amorphous gallium zinc oxide with an atomic Ga:Zn ratio of 1:5, Zn atom (bonded to 4 O; to 5 O without the defect; 2.29 Å from the defect) at an O vacancy with one H 2.4 Å away (charge -1; as H on metal; the missing O was bonded to 4 Zn; the metals nearest to the vacant site are Zn at 1.6 Å, Zn at 1.6 Å, Zn at 1.8 Å, Zn at 2.3 Å and Zn at 3.2 Å) / HSE06 on r2SCAN geometries (remark: such values missed their lab check; a learned potential made the glass; the structure isn't a minimum in HSE06; it may ionize in a larger cell; metals trap two of the electrons, and in HSE06 such forms are almost never as stable as charge +1) / ⁶⁷Zn NMR quadrupolar coupling parameter C_Q: 17.2 MHz
a-InGaZnO (In:Ga:Zn = 2:1:2), Zn atom (bonded to 4 O; 2.78 Å from the defect) at an O vacancy holding two H (charge +2; as one H on metal and a hydroxyl; the missing O was bonded to 2 In and 1 Zn; nearest metals In at 1.8 Å, Zn at 2.5 Å, Zn at 2.7 Å, In at 2.8 Å and Zn at 3.2 Å) / LAK on r2SCAN geometries (remark: such values missed their lab check; a learned potential made the glass; the structure isn't a minimum in HSE06; includes a lasting rearrangement of the glass; the sign means little, as η is near 1) / ⁶⁷Zn NMR quadrupolar coupling parameter C_Q: 12.6 MHz
amorphous indium zinc oxide with an atomic In:Zn ratio of 1:5, Zn atom (bonded to 4 O; 3.33 Å from the defect) at an O vacancy (charge 0; the missing O was bonded to 4 Zn; nearest metals Zn at 1.7 Å, Zn at 1.8 Å, Zn at 1.9 Å, Zn at 2.1 Å and Zn at 3.2 Å) / r2SCAN meta-GGA (remark: such values missed their lab check; a learned potential made the glass; it may ionize in a larger cell) / ⁶⁷Zn NMR quadrupolar coupling parameter C_Q: 33.5 MHz / asymmetry parameter of the nuclear quadrupole interaction: 0.33
amorphous In-Zn oxide (In:Zn = 1:1), Zn atom (bonded to 4 O at 1.88 to 2.14 Å), defect-free, quenched sample 5 / r2SCAN with semicore states (remark: such values missed their lab check; a learned potential made the glass) / ⁶⁷Zn NMR quadrupolar coupling parameter C_Q: 26.2 MHz